DFT results

Q: What does r2SCAN meta-GGA give for TlIn3Br4 [Pmmn]?
A: The average in-plane hole effective mass (r2SCAN) is 0.24 m_e.

Q: What does derived from a calculation of effective masses (r2SCAN on HSE06+D3's structure, without spin-orbit coupling) give for HfSiTe4 [Cmc21]?
A: The average in-plane hole effective mass (r2SCAN) is 0.60 m_e.

Task: estimate the derived from a calculation of effective masses (r2SCAN on HSE06+D3's structure, without spin-orbit coupling) result for WMo2Te6 [R3m].
Answer: average in-plane hole effective mass (r2SCAN) 1.32 m_e

Task: estimate the derived from a calculation of effective masses (r2SCAN on HSE06+D3's structure, without spin-orbit coupling) result for CIPSe [R3].
Answer: average in-plane hole effective mass (r2SCAN) 0.76 m_e

Q: What does derived from a calculation of effective masses (r2SCAN on HSE06+D3's structure, without spin-orbit coupling) give for hafnium diselenide [R-3m]?
A: The average in-plane hole effective mass (r2SCAN) is 0.51 m_e.

Q: What does derived from a calculation of effective masses (r2SCAN on HSE06+D3's structure, without spin-orbit coupling) give for lutetium oxyiodide [P4/nmm]?
A: The average in-plane hole effective mass (r2SCAN) is 0.46 m_e.

Task: estimate the derived from a calculation of effective masses (r2SCAN on HSE06+D3's structure, without spin-orbit coupling) result for InAlSe3 [Cmc2_1].
Answer: average in-plane hole effective mass (r2SCAN) 1.22 m_e